{"formula": "InGaZnO4", "sg": "P2/m, monoclinic", "case": "v(Zn)–Al(Ga) center, Ga/Zn row ordering, -1 charge state, spin-1/2, near-C1 symmetry", "xc": "DD-PBE0 on HSE06 geometries", "remark": "this charge is never the stable one", "net spin on all the Al atoms [electrons]": 0.00, "net spin on all the Ga atoms [electrons]": -0.01, "net spin on all the In atoms [electrons]": 0.00, "net spin on all the O atoms [electrons]": 1.01, "net spin on all the Zn atoms [electrons]": 0.01}
{"formula": "4H-SiC", "case": "H(i)–P(Si) center, h configuration on the Si sublattice, M(q = +2) = 0 μ_B, M(q = +1) = 1 μ_B, with the q = +2 state metastable", "xc": "hybrid DFT (HSE06)", "remark": "one charge is never the lowest (negative U); the pair isn't bound at some charges; one vibration describes it poorly; from an extrapolated curve; such barriers missed their lab check, and real ones can be far lower", "Marcus capture barrier (electron capture at charge +2) [eV]": 0.00, "Marcus capture barrier (hole capture at charge +1) [eV]": 0.00}
{"formula": "borophosphosilicate glass (BPSG) with 3 B and 2 P atoms per 14 Si atoms (Si28B6P4O75 cell)", "case": "reaction Si-O + NH3 → Si-NH2 + H-O of one molecule with one Si-O bond, in the reactant complex for cleavage of one typical Si–O bond (length 1.64 Å, Si–O–Si angle 128°, Si center bound to 4 O, departing O to 2 Si)", "xc": "r2SCAN+rVV10", "remark": "the glass is a bond-switching model; other bonds change too", "distance from the attacked Si to the leaving O [Å]": 1.64, "distance from the attacked Si to the molecule's N [Å]": 4.05, "distance from the molecule's N to the transferred H [Å]": 1.02, "distance from the leaving O to the transferred H [Å]": 3.40}
{"formula": "clean Ru(0001)", "case": "reaction MoOF4 → MoOF3* + F*, slab cell with a surface area of 1.01 nm²", "xc": "rev-vdW-DF2//r2SCAN+rVV10", "remark": "not checked against measurements", "reaction energy (from the separated reactants to the adsorbed products) [eV]": -1.99}
{"formula": "gas-phase reaction WOF4 + H2 → W(O)HF3 + HF", "xc": "ωB97M-V//PBE0-D3(BJ)", "remark": "not checked against measurements", "reaction enthalpy at 298 K [kJ/mol]": 118.1, "Gibbs energy of reaction at 298 K and 1 bar [kJ/mol]": 107, "Gibbs energy of reaction at 500 K and 1 bar [kJ/mol]": 99, "Gibbs energy of reaction at 700 K and 1 bar [kJ/mol]": 92}
{"formula": "As dangling bond backed by one As atom, one Ga atom and one In atom near the Al2O3 interface with the As-terminated (001) face of In0.5Ga0.5As", "case": "1.4 Å into the In0.5Ga0.5As from interface 2, the lower As-terminated (001) face of In0.5Ga0.5As against Al2O3, total charge +1, reaction: As-H + H in a bond of the channel → bare As + H2", "xc": "HISS", "remark": "one path at one site in one model; the bonds that change differ from those named; an end point may not be fully relaxed; the path dips below its end; the reactants have a lower arrangement; the products have a lower arrangement; not checked against measurements", "reaction energy (final less initial state) [eV]": 0.83}
{"formula": "monoclinic HfO2", "case": "Mo(Hf), charge -2, spin 1, about C1 symmetry, nucleus: Mo with 6 O at 2.06 to 2.36 Å, part of the defect and with the most spin", "xc": "r2SCAN on HSE06 geometries", "remark": "transition-metal guests' couplings missed their lab check; this charge is never the stable one; the orbital term is left out, and may be large", "isotropic ⁹⁵Mo hyperfine coupling a [MHz]": 106, "axial ⁹⁵Mo hyperfine coupling b (A∥ = a + 2b) [MHz]": -10.3}
{"formula": "an isolated pair of neutral K and Ca atoms", "case": "lowest electronic state found, head-on collision, by centre-of-mass energy", "xc": "scalar-relativistic PBE0", "remark": "not checked against measurements", "distance of closest approach (at 1 eV) [Å]": 2.792, "distance of closest approach (at 3 eV) [Å]": 2.196, "distance of closest approach (at 10 eV) [Å]": 1.710, "distance of closest approach (at 30 eV) [Å]": 1.349, "distance of closest approach (at 100 eV) [Å]": 0.982, "distance of closest approach (at 300 eV) [Å]": 0.727}
{"formula": "one Al atom on an ideal, vacancy-free GaSe ML membrane (freestanding)", "xc": "r2SCAN+rVV10", "remark": "this method missed its lab check; may not be converged", "binding energy (at its deepest site, against the free atom, positive if bound) [eV]": 0.79, "energy relative to bulk Al (at its deepest site) [eV]": 2.94}
{"formula": "the gas-phase dissociative ionization e⁻ + BMe(OMe)2 → BMe(OMe)⁺ + OCH3 + 2 e⁻", "xc": "ωB97M-V//ωB97X-D3(BJ)", "remark": "not checked against measurements", "thermochemical threshold energy at 0 K [eV]": 11.33}
{"formula": "a 4-atom Pd cluster on bare β-Mo2N(001)", "case": "lowest form found, unreacted with the surface", "xc": "r2SCAN+rVV10", "remark": "this method missed its lab check; the slab's magnetism may be an artefact", "binding energy per atom against isolated adatoms (positive if bound) [eV]": -0.03, "energy to detach one atom as an isolated adatom [eV]": 0.39, "binding energy per atom against free atoms (positive if bound) [eV]": 4.36}
{"formula": "a 5-atom Al cluster on bare GaN(10-10)", "case": "lowest form found, unreacted with the surface", "xc": "r2SCAN+rVV10", "remark": "this method missed its lab check", "binding energy per atom against isolated adatoms (positive if bound) [eV]": 0.65, "energy per atom relative to the bulk metal [eV]": 0.00, "binding energy per atom against free atoms (positive if bound) [eV]": 3.74, "energy to split into adsorbed clusters of 3 and 2 atoms [eV]": 1.34}
{"formula": "the gas-phase dissociative electron attachment e⁻ + PO(OH)2 → PO(OH) + OH⁻", "xc": "r2SCAN-D4//ωB97X-D3(BJ)", "remark": "not checked against measurements", "thermochemical threshold energy at 0 K [eV]": 0.98}
{"formula": "gas-phase dissociative ionization e⁻ + GaMe(OSiH3) → Ga(OSiH3) + CH3⁺ + 2 e⁻", "xc": "CCSD(T)//ωB97X-D3(BJ)", "remark": "not checked against measurements", "thermochemical threshold energy at 0 K [eV]": 10.56}
{"formula": "SiH2(NEt2)2 adsorbed on bare bixbyite Y2O3(111)", "case": "adsorbed as the whole molecule, 0.52 per square nanometre", "xc": "ωB97M-V//r2SCAN+rVV10", "remark": "not checked against measurements", "adsorption energy (negative if bound) [eV]": -2.49}
{"formula": "otherwise clean Si(001)-2×1", "case": "band of the bend of SnH bonded to three Si (2 modes per cell) at the reacting site before the step Cl* + H* → HCl(g) (at neighbouring atoms of two dimers in one row (Si-Cl and Sn-H)), 2.4 nm² cell", "xc": "DFT (PBEsol)", "remark": "not checked against measurements", "infrared intensity (per cell, field normal to the surface) [km/mol]": 0.1}